First-principles data

HSEsol gives La2BrCl2 (space group C2/m) a volume per atom of 31 Å^3/atom.
DFT-PBE gives Na₃VCl₆ (space group P2₁/c) a maximum atomic magnetic moment μ_max of 1.71 Bohr magnetons, a μ_0M_s of 0.10 T and a FM stabilisation energy against the most favourable competing order of 2 meV per magnetic atom.
DFT (r2SCAN) predicts that LiMg2AlO4 (space group Fmmm) has a ΔEf of -2.9 eV atom⁻¹.
DFT-PBE predicts that Ba₂Cd (space group I4/mmm) has a density of 4.54 g cm⁻³, an energy above the convex hull of competing phases of -18 meV per atom, a cohesive energy per atom of 1.75 eV atom⁻¹ and a DOS at EF of 1.11 per eV per atom.
DFT-PBE gives ScCoGa (space group Pnma) a bulk modulus K of 116 GPa.
DFT (r2SCAN) predicts that Na₂Mg(N₃)₄ (space group P2/m) has a net spin moment of 0.0 μ_B/atom.
r2SCAN+rVV10 gives Cu₃ZnS₈ (space group R-3) a density of 4.36 g cm⁻³, an energy above the convex hull of competing phases of 41 meV per atom, a cohesive energy per atom of 3.51 eV atom⁻¹ and a DOS at EF of 0.46 per eV per atom.
DFT (r2SCAN) predicts that BaAc₂Si₂O₈ (space group R-3m) has a theoretical Eg (direct) of 4.97 eV.